ordered Hf0.5Zr0.5Zn(110) [No. 99] (4.3 Å slab) was studied in GGA-PBE, where its density of states within about 0.2 eV of the Fermi level equals 1.241 states/eV per atom. Within GGA-PBE, intermetallic Co2Pd [No. 139] is found to have a density of states within about 0.2 eV of the Fermi level of 0.911 states/eV per atom, a mean Fermi velocity of 3.589 10⁵ m/s, a spin polarisation near the Fermi level of -64.33 % and a largest spin moment on one atom of 1.875 μB. intermetallic TiW4 [No. 12] was studied in GGA-PBE, where its density of states within about 0.2 eV of the Fermi level equals 0.620 states/eV per atom. The (001) surface plane of tantalum vanadium silicide Ta2VSi6 [No. 21] (19.6 Å slab) was studied in GGA-PBE, where its density of states within about 0.2 eV of the Fermi level equals 0.631 states/eV per atom. The (110) surface plane of iridium cobalt cadmium silicide IrCoCdSi [No. 99] (6.0 Å slab) was studied in optB88-vdW, where its density of states within about 0.2 eV of the Fermi level equals 0.868 states/eV per atom, its spin polarisation near the Fermi level equals -28.16 % and its largest spin moment on one atom equals 0.641 μB. Within LDA, the (010) surface plane of hafnium tungsten oxide HfWO4 [No. 65] (10.4 Å slab) is found to have a density of states within about 0.2 eV of the Fermi level of 0.690 states/eV per atom. Within GGA-PBE, the (010) surface plane of titanium tantalum silicide TiTaSi4 [No. 38] (3.6 Å slab) is found to have a density of states within about 0.2 eV of the Fermi level of 1.009 states/eV per atom. Within GGA-PBEsol, a (110) surface slab of europium oxide EuO (about 9 Å thick, with gadolinium in place of the outermost europium) (remark: doubtful) is found to have a density of states within about 0.2 eV of the Fermi level of 1.541 states/eV per atom and a spin polarisation near the Fermi level of -0.39 %. Within GGA-PBEsol, a (111) surface slab of Ag (with a thickness of about 9 Å) is found to have a density of states within about 0.2 eV of the Fermi level of 0.306 states/eV per atom. Within GGA-PBE, CGeSiSn(11-20) [No. 160] (9.3 Å slab) is found to have a density of states within about 0.2 eV of the Fermi level of 0.258 states/eV per atom. the molybdenum cobalt sulfide Mo2CoS4 [No. 12] was studied in r²SCAN, where its density of states within about 0.2 eV of the Fermi level equals 0.380 states/eV per atom. Within GGA-PBEsol, rock-salt NZr(110) [No. 225] (16.3 Å slab) is found to have a density of states within about 0.2 eV of the Fermi level of 0.400 states/eV per atom.